First-principles data

Calculations on Ca3SiO (No. 74) with PBE yield a distance from calcium to the furthest atom in its first coordination sphere of 2.380 Å.